First-principles data

Li2FeF5 in C2/c by r²SCAN+U -> energy of the next same-spin conduction band above the lowest conduction band 0.00 eV, effective hole mass 27 m_e, hole density-of-states effective mass 15 m_e, effective density of states in the valence band at 300 K 1.5e+21 per cm³, valence-band separation Ev1 − Ev2 within the VBM spin channel 0.00 eV